GGA-PBEsol gives a sheet of PdTe$_{2}$ (palladium ditelluride) (biaxially strained in plane by -1%) (remark: doubtful) an electron effective mass m* of 1.23 m0.
PET-OMat-S (machine-learned potential) gives AgAuPd2In8 [P422] a polycrystalline shear modulus in the Voigt-Reuss-Hill approximation of 13.68 GPa, a Hill-averaged Young's modulus of 38.07 GPa, an elastic stiffness coefficient c$_{11}$ of 79.83 GPa, an elastic stiffness coefficient c$_{12}$ of 53.56 GPa, an elastic stiffness coefficient c$_{13}$ of 45.98 GPa and an elastic stiffness coefficient c$_{33}$ of 76.74 GPa.
r²SCAN predicts that shandite Ni$_{3}$Sn$_{2}$S$_{2}$ has a N(E) within ~0.2 eV of E$_{F}$ of 0.438 states/eV per atom.
SevenNet-l3i5 (machine-learned potential) gives Al$_{3}$Ga$_{2}$N$_{3}$Sb$_{2}$ [R3m] a V/N of 17 A^3/atom.
PBE+rVV10L gives Mn$_{2}$FePt [P4/mmm] (constrained to the Mn$_{2}$FeNi lattice) a magnetic moment of 1.8 μB per atom.
LDA gives CrMoC$_{2}$ [R-3m] ((0001) in-plane biaxial strain of -1%) a N(E) within ~0.2 eV of E$_{F}$ of 0.544 states/eV per atom, an average electron speed at the Fermi level of 3.551 10⁵ m/s, a spin polarisation in the vicinity of the Fermi level of 35.54 % and a largest local spin magnetic moment μ$_{spin}$ of 1.898 μB.
rev-vdW-DF2 gives WMoS$_{2}$Te$_{2}$ [P-6m2] a lattice parameter a of 3.344 Å, a c lattice constant of 13.20 Å, a mass per unit volume of 7.782 g/cm³, a ⟨d$_{NN}$⟩ of 2.583 Å, a minimum first-shell distance around W of 2.714 Å and a distance from tungsten to the furthest atom in its first coordination sphere of 2.714 Å.
As measured, SnF2 (C2/c) has a density of 4.85 g/cm³ (293 K). LDA predicts that SnF2 [Fm-3m] has a mass per unit volume of 5.575 g/cm³, a ⟨d$_{NN}$⟩ of 2.475 Å, a lattice parameter a of 5.715 Å and an average distance from the Sn site to its 8 nearest neighbors of 2.475 Å.
WC predicts that Sr$_{2}$TiTaO$_{6}$ [P4/mmm] (-1.5% [100] uniaxial strain) has a N(E) within ~0.2 eV of E$_{F}$ of 0.195 states/eV per atom, an energy difference ΔE with respect to the unstrained lattice of 3.283 meV/atom and a σ$_{uniaxial}$ (tensile > 0) of -5.665 GPa.
In the lab, LaMnO3 (perovskite, Pnma) shows an ordered moment of 3.9 μB (for Mn). GGA-PBE gives cubic perovskite lanthanum manganite a N(E) within ~0.2 eV of E$_{F}$ of 0.236 states/eV per atom, a spin polarisation in the vicinity of the Fermi level of -25.21 % and a largest local spin magnetic moment μ$_{spin}$ of 3.312 μB.
MACE-MPA-0 (machine-learned potential) predicts that SnGe$_{2}$SiO$_{8}$ [C2/m] (under biaxial strain of +1% in the (001) plane, other dimensions fixed) has an energy difference ΔE with respect to the unstrained lattice of 3.253 meV/atom and an average in-plane stress (tensile positive) of 5.145 GPa.
GGA-PBE gives Pb$_{3}$HfNb$_{2}$O$_{9}$ [P4/mmm] (at 10 GPa) a N(E) within ~0.4 eV of E$_{F}$ of 0.279 states/eV per atom.
PET-OMat-S (machine-learned potential) predicts that InGaAlP$_{3}$ [Cm] ((100) in-plane biaxial strain of +0.75%) has an energy difference ΔE with respect to the unstrained lattice of 1.216 meV/atom and an average in-plane stress (tensile positive) of 1.133 GPa.
PBE0@PBE predicts that La$_{3}$NbO$_{7}$ [Cmcm] (-4.5% [100] uniaxial strain) has a computed minimum vertical band gap of 5.551 eV.
In the lab, CaF2 (Fm-3m) shows an electronic permittivity of 2.06 (fluorite, at optical frequencies) and a refractive index of 1.434 (fluorspar, at 589 nm). In the lab, CaF2 (Fm-3m) shows a size of the birefringence of 0.0025 (evaporated film, from columnar microstructure, optic axis normal to film). GGA-PBEsol predicts that CaF2 [Fm-3m] has an average ε$_{∞}$ of 2.281, a long-wavelength index of refraction (isotropic average) of 1.510 and a linear birefringence (e-ray index minus o-ray index) of 0.000.
vdW-DF2 predicts that rhombohedral BiAlO$_{3}$ has a computed minimum vertical band gap of 3.163 eV.